Compound  Symmetry  Case  Functional  Remark  Result
cassiterite (tin dioxide)  -  +3.6% biaxial strain parallel to (110)  DFT (PBEsol)  -  energy relative to the unstrained cell 44.92 meV/atom; mean in-plane stress, positive in tension 15.15 GPa
Ba4Zn3AgGe4  I-42m  -  r2SCAN meta-GGA  without LO-TO splitting  highest zone-center phonon frequency 166 cm⁻¹
Ru₅RhAl₆  No. 123  -  DFT (PBEsol)  -  elastic constant C33 349.1 GPa; elastic constant C44 129.7 GPa; Poisson's ratio (Hill average) 0.276; longitudinal speed of sound in a polycrystal 6.785 km/s; transverse speed of sound in a polycrystal 3.777 km/s; elastic Debye temperature 530.4 K
KAgPbF₆  No. 149  -  r2SCAN meta-GGA  -  density 4.595 g/cm³; mean distance to the nearest neighbour 2.188 Å; lattice constant a 6.093 Å; lattice constant c 5.262 Å; mean distance from the K site to its 6 nearest neighbours 2.669 Å
LiRh₂Al  No. 225  -  PET-OMat-S (machine-learned potential)  without LO-TO splitting  highest zone-center phonon frequency 441 cm⁻¹
Cu₃Zn₂Sb  No. 164  -  SevenNet-l3i5 (machine-learned potential)  -  lowest optical phonon at the zone centre (negative if imaginary) 66.97 cm⁻¹
NbMo₃Pd₈  No. 12  -  AM05  -  volume 15 Å³ per atom
Ge₃TaC  No. 221  -  OFR2  -  density of states within about 0.4 eV of the Fermi level 0.749 states/eV per atom